mBEEF gives Er2AsO2 in I4/mmm a net spin moment of 1.18 μB per atom.